Computed values

1. Ga2AlBN4 (P-42m), +2.25% shear strain between [100] and [001]: DSH calculated band gap Eg 4.68 eV